Task: estimate the r²SCAN+rVV10 result for the reaction C3H9Si* → CH3* + C2H6Si* at a full inhibitor layer of chlorotrimethylsilane (bound by SiMe3Cl → SiC3H9* + Cl*; 2.0 per nm²) on bare W(110) slab (1.48 nm² cell).
Answer: Bader charge on the reacting W atom in the transition state 0.22 e, Bader charge on the reacting Si atom in the transition state 1.39 e and Bader charge on the reacting C atom in the transition state -0.47 e